Simulation summary

## amorphous phase of In-Ga-Zn-O with 1:3:6 cation stoichiometry, Ga atom (bonded to 4 O at 1.77 to 1.89 Å), pristine, quenched model 6
HSE06 on r²SCAN geometries results
remark: such values missed their lab check; a learned potential made the glass
gallium-71 quadrupolar coupling C_Q: -20.4 MHz

## bare β-Si3N4(10-10), C atom (bonded to 2 O and C, and to Si of the surface) of intact adsorbed acetic acid, coverage 0.76 per nm²
r²SCAN ΔSCF on r²SCAN+rVV10 geometries results
remark: its lab check passed, but had no case like this; at best metastable, as a reacted form is lower; a bond of the surface opens
binding energy E<sub>b</sub> of the carbon 1s level with respect to the vacuum level of the surface without adsorbates (calibrated to one measured line): 292.49 eV

## HfZrO4 in Pc, Ga on Hf's site next to W on Hf's site, polar orthorhombic phase, Hf and Zr in alternate (001) planes, charge 0, spin 1/2, about C1 symmetry, nucleus: Zr with 7 O at 2.02 to 2.32 Å, 3.46 Å from the atom with the most spin
PBEsol on HSE06 geometries results
remark: not checked against measurements; the sign means little, as η is near 1
quadrupole interaction constant eQV_zz/h for zirconium-91: 25.1 MHz

## α-cristobalite SiO<sub>2</sub>(101) slab bearing 4.9 single silanols (≡Si-OH) per square nanometer of surface, band of the bend of OH bonded to B and Hf (the higher in wavenumber of 2 such; one mode per cell) at the reacting site after the step B-O-H* + HfCl4 → B-O-HfCl3* + HCl (earlier: BCl3 binds at O-H and loses Cl as HCl, then H2O replaces the grafted group's Cl with OH, releasing HCl (twice)), computational cell 1.6 nm² in area
r²SCAN+rVV10 results
remark: not checked against measurements; the product may have lower forms
IR intensity per cell from the dynamic dipole normal to the surface: 21 km/mol

## bare Al(111) surface, reaction Cl* + H* → HCl (ligand's removal by adsorbed hydrogen; following HCl → Cl* + H*), slab model with a 1.10 nm² lateral cell
r²SCAN+rVV10 results
remark: not checked against measurements
reaction energy with products at infinite separation: 1.16 eV
reaction energy with products still adsorbed: 0.99 eV
E<sub>des</sub> of the gaseous product: 0.17 eV

## dissociation of adsorbed CH<sub>3</sub>CH(CH<sub>3</sub>)N into CH<sub>3</sub>C(CH<sub>3</sub>)N* and H* on Al-terminated NiAl(100)
harmonic transition-state theory on rev-vdW-DF2 results
remark: this method missed its lab check on barriers
log10 of the forward rate coefficient in s⁻¹ at 200 °C: 12.0
log10 of the forward rate coefficient in s⁻¹ at 300 °C: 12.1
log10 of the forward rate coefficient in s⁻¹ at 400 °C: 12.2
common logarithm of the rate constant of the back reaction in s⁻¹ per site, at 300 °C and unit coverages: 6.4

## MgO, substitutional Li impurity at the Mg site complexed with a H interstitial, charge 0, Cs symmetry, local vibrational mode: the 2nd highest of 2, a bend or wag of H across its bond to O
PBEsol at r²SCAN's lattice results
vibrational frequency in the harmonic approximation: 1304 cm-1

## hydrogen-terminated Si(110) surface with one H atom bonded to each topmost Si, reaction Si-H* + Si2Cl6 → Si-Si(SiCl3)Cl2* + HCl (ligand exchange on a hydrogen-ended surface; SiCl3 = trichlorosilyl), simulation box cross-sectional area: 1.25 nm2
r²SCAN+rVV10 results
outward dipole moment of the cell at the transition state relative to the unreacted surface: -0.38 e Å
Hirshfeld partial charge of the reacting H at the TS: -0.01 e
Hirshfeld partial charge of the reacting Cl at the TS: -0.13 e
change in slab dipole per cell along the outward normal from before to after the step, once any volatile product has left: -0.33 e Å